siderite (FeCO3) [R-3c] / GGA-PBEsol / cell length a 4.679 Å / c-axis lattice parameter 14.87 Å / density 4.093 g/cm^3 / mean nearest-neighbour distance 1.459 Å / mean separation ⟨d⟩ between iron and its 6 closest neighbors 2.110 Å; vs measured: a = 4.69, c = 15.42 Å (siderite, powder, natural mineral in iron ore, XRD Rietveld refinement), density 3.96 g/cm³ (calcite type)
defect chalcopyrite In$_{2}$ZnSe$_{4}$, Sn$_{\mathrm{In}}$ center (site 2 of 2), under -1% of biaxial strain in the (001) plane, 1 in 10 / GGA-PBEsol / cell length a 5.619 Å / c-axis lattice parameter 11.68 Å / average distance from the impurity site to the 4 nearest atoms 2.691 Å / ΔV/V (per-atom volumes) 0.523 %
CoPdGe2 [P21] / GGA-PBEsol / cell length a 4.771 Å / b 4.753 Å / c-axis lattice parameter 4.865 Å / density 9.351 g/cm^3 / mean nearest-neighbour distance 2.402 Å / β angle of the conventional unit cell 90.47 °
Zr$_{2}$TiHfO$_{8}$ [#121] / r²SCAN / cell length a 5.034 Å / c-axis lattice parameter 10.43 Å
AlIn$_{2}$Sc$_{2}$N$_{5}$ [#160], Co$_{\mathrm{Al}}$ center, 1 in 4 / GGA-PBEsol / cell length a 3.157 Å / c-axis lattice parameter 38.37 Å / average distance from the impurity site to the 6 nearest atoms 2.116 Å / ΔV/V (per-atom volumes) -0.722 %
Zr$_{2}$PbBaO$_{6}$ [#38] / GGA-PBEsol / cell length a 8.318 Å / b 5.882 Å / c-axis lattice parameter 5.954 Å
TlPb [R-3m], Ga substituting for Tl, 12.5% Ga / LDA / cell length a 3.384 Å / c-axis lattice parameter 16.81 Å / average distance from the impurity site to the 12 nearest atoms 3.364 Å / ΔV/V (per-atom volumes) -1.559 %
willemite-II Si3N4 [I-43d] / r²SCAN / cell length a 6.441 Å
Pd$_{4}$Pt$_{2}$Si$_{3}$ [#38], Sb$_{\mathrm{Si}}$ center (next to 5 Pd and 4 Pt), 16.7% Sb / r²SCAN / cell length a 3.698 Å / b 11.39 Å / c-axis lattice parameter 6.448 Å / average distance from the impurity site to the 9 nearest atoms 2.647 Å / ΔV/V (per-atom volumes) 5.056 %
Hg$_{2}$Cd$_{5}$SeTe$_{6}$ [#44], Sb$_{\mathrm{Te}}$ center (site 1 of 3), 1 in 12 / r²SCAN / cell length a 4.574 Å / b 32.27 Å / c-axis lattice parameter 6.496 Å / average distance from the impurity site to the 4 nearest atoms 2.760 Å / ΔV/V (per-atom volumes) -0.270 %
MgCu2-type Ni$_{2}$Sc, Ag$_{\mathrm{Ni}}$ center, 1 in 16 / GGA-PBE / cell length a 6.976 Å / average distance from the impurity site to the 6 nearest atoms 2.548 Å / ΔV/V (per-atom volumes) 2.641 %
NiPtSi$_{2}$ [#26] / GGA-PBEsol / cell length a 3.429 Å / b 5.785 Å / c-axis lattice parameter 5.372 Å / density 9.659 g/cm^3 / mean nearest-neighbour distance 2.316 Å / smallest interatomic separation 2.295 Å
HfSiO$_{4}$ [#65] / GGA-PBE / cell length a 6.372 Å / b 6.563 Å / c-axis lattice parameter 2.971 Å / density 7.231 g/cm^3 / mean nearest-neighbour distance 1.862 Å / mean separation ⟨d⟩ between silicon and its 6 closest neighbors 1.855 Å; vs measured: HfSiO4 (phase not stated): density 6.97 g/cm³
TiZrGe$_{2}$Si$_{2}$ [#5] / r²SCAN / cell length a 5.056 Å / b 8.657 Å / c-axis lattice parameter 5.105 Å / density 5.822 g/cm^3 / mean nearest-neighbour distance 2.639 Å / mean separation ⟨d⟩ between titanium and its 10 closest neighbors 2.808 Å
GaBAs$_{2}$ [#156] / GGA-PBEsol / cell length a 3.662 Å / c-axis lattice parameter 6.173 Å / density 5.337 g/cm^3 / mean nearest-neighbour distance 2.180 Å / average distance from As to the nearest atom 2.147 Å
antifluorite Li2Se [Fm-3m], Cl substituting for Se, 1 in 16 / r²SCAN / cell length a 5.971 Å / average distance from the impurity site to the 8 nearest atoms 2.727 Å / ΔV/V (per-atom volumes) 0.051 %
TiAg$_{2}$BaS$_{4}$ [#23] / r²SCAN / cell length a 6.552 Å / b 7.206 Å / c-axis lattice parameter 8.193 Å
AlGaPSb [#24], Sn$_{\mathrm{Ga}}$ center, 1 in 8 / GGA-PBE / cell length a 5.911 Å / b 5.906 Å / c-axis lattice parameter 11.75 Å / average distance from the impurity site to the 4 nearest atoms 2.729 Å / ΔV/V (per-atom volumes) 1.883 %
Ni$_{2}$GeSi [#4] / GGA-PBEsol / cell length a 4.584 Å / b 4.520 Å / c-axis lattice parameter 4.600 Å / density 7.601 g/cm^3 / mean nearest-neighbour distance 2.360 Å / β angle of the conventional unit cell 91.37 °
WMoSeTe3 [P-3m1] / rev-vdW-DF2 / cell length a 3.477 Å / c-axis lattice parameter 27.66 Å
Mo$_{3}$WSe$_{4}$Te$_{4}$ [#156], S$_{\mathrm{Te}}$ center (site 1 of 4), 1 in 16 / rev-vdW-DF2 / cell length a 3.405 Å / c-axis lattice parameter 27.09 Å / average distance from the impurity site to the 3 nearest atoms 2.421 Å / ΔV/V (per-atom volumes) -0.791 %
GaIn$_{2}$As$_{3}$ [#156] / GGA-PBEsol / cell length a 4.207 Å / c-axis lattice parameter 10.33 Å / density 5.498 g/cm^3 / mean nearest-neighbour distance 2.546 Å / smallest interatomic separation 2.463 Å
Li, (110) film, about 10 Å thick / GGA-PBEsol / cell length a 3.435 Å / b 4.858 Å / mean nearest-neighbour distance 2.900 Å / thickness t measured between outermost atomic centres 7.108 Å
In$_{2}$PAs [#156], Sn$_{\mathrm{In}}$ center (site 3 of 6), 1 in 18 / LDA / cell length a 4.210 Å / c-axis lattice parameter 20.51 Å / average distance from the impurity site to the 4 nearest atoms 2.627 Å / ΔV/V (per-atom volumes) 0.753 %